Calculated properties

Rb2Sn2O3 (space group No. 59) | r²SCAN | shear modulus μ: 18 GPa | Young's modulus of elasticity: 44 GPa